Compound	Space group	Method	Remark	Result
CsNa2NpI8	P2/m	r2SCAN+U	-	⟨V_Bader⟩(Cs) 41.4 Å³; ⟨V_Bader⟩(Na) 11.3 Å³; ⟨V_Bader⟩(Np) 21.3 Å³; ⟨V_Bader⟩(I) 53.9 Å³
Tl3Bi2CrTe6	C2/m	r2SCAN+rVV10	-	zz component of the Bi electric-field-gradient tensor in its principal axis system 1.61 ×10²¹ V/m²; EFG asymmetry parameter η at the Bi site 0.61; absolute value of eQV_zz/h at the bismuth nucleus 16.4 MHz; highest NQR transition frequency for Bi 2.66 MHz; zz component of the Cr electric-field-gradient tensor in its principal axis system 0.63 ×10²¹ V/m²; EFG asymmetry parameter η at the Cr site 0.07
Sm4N2S3	No. 12	DFT (r2SCAN)	-	Pugh ratio (K/G) 1.86; longitudinal sound velocity 4.82 km s⁻¹; v_t 2.70 km s⁻¹; v_m 3.00 km s⁻¹; Debye characteristic temperature 315 K; glass limit of κ_lat 0.71 W m⁻¹ K⁻¹
Ta-Pd-Au compound TaPd6Au5	No. 65	DFT (r2SCAN)	-	D(E_F) with spin-orbit interaction 0.30 per eV per atom
AgSnTeS4	No. 74	DFT (r2SCAN)	-	Ag 4d PDOS at E_F (states/eV/Ag atom) 0.040; Sn 5s PDOS at E_F (states/eV/Sn atom) 0.62; Sn 5p PDOS at E_F (states/eV/Sn atom) 0.026; Te 5s PDOS at E_F (states/eV/Te atom) 0.002; Te 5p PDOS at E_F (states/eV/Te atom) 0.24; S 3p PDOS at E_F (states/eV/S atom) 0.31
Mn3Sn2	R-3m	DFT (r2SCAN)	metallic, and in good metals electrons carry most of the heat	Pugh ratio (K/G) 1.04; longitudinal sound velocity 3.92 km s⁻¹; v_t 2.55 km s⁻¹; v_m 2.79 km s⁻¹; Debye characteristic temperature 313 K; glass limit of κ_lat 0.71 W m⁻¹ K⁻¹
Mg-Ni-Ga-Al compound Mg4Ni2GaAl	No. 187	DFT (r2SCAN)	-	B_0 76 GPa
Sc-Ag-Au compound ScAg3Au12	No. 123	DFT (r2SCAN)	-	mean Bader charge on scandium atoms 1.75 e; mean Bader charge on silver atoms 0.29 e; mean Bader charge on gold atoms -0.22 e
lithium dysprosium zirconium sulfide LiDyZrS4	No. 74	DFT (r2SCAN)	-	zz component of the Li electric-field-gradient tensor in its principal axis system 0.016 ×10²¹ V/m²; EFG asymmetry parameter η at the Li site 0.25; absolute value of eQV_zz/h at the lithium nucleus 0.016 MHz; highest NQR transition frequency for Li 0.008 MHz; zz component of the Zr electric-field-gradient tensor in its principal axis system -3.37 ×10²¹ V/m²; EFG asymmetry parameter η at the Zr site 0.03
Mg4PdAg3	P4/mmm	DFT (r2SCAN)	-	mean Bader charge on magnesium atoms 1.56 e; mean Bader charge on palladium atoms -1.81 e; mean Bader charge on silver atoms -1.48 e
YAg2Sn3Se6	C2/m	r2SCAN+rVV10	-	calculated band gap E_g 0.00 eV
EuNi2B2C	No. 139	DFT (r2SCAN)	-	reflectance dip wavelength 570 nm; reflectance at the local minimum of the reflection spectrum 49 %
La-Pd-Pt-In compound LaPdPtIn	No. 160	DFT (r2SCAN)	-	La 5d electron count per atom (filled states) 2.0; occupied La 5d band centre relative to E_F -2.73 eV; La 4f electron count per atom (filled states) 0.2; occupied La 4f band centre relative to E_F -2.31 eV; Pd 4d electron count per atom (filled states) 9.3; occupied Pd 4d band centre relative to E_F -3.13 eV
Cs3La2PaS6	C2/m	r2SCAN+rVV10	-	formation energy from the elements -2.02 eV per atom
K2PuS3	C2/m	r2SCAN+rVV10	-	N_V (300 K) 1.3e+20 cm⁻³; energy separation to the next valence band of the same spin 0.01 eV; ΔE to VB top of opposite spin 0.73 eV
Ca3La3(BO3)5	No. 186	hybrid DFT (HSE06)	-	calculated minimum direct band gap 6.54 eV; calculated fundamental gap including spin–orbit effects 6.48 eV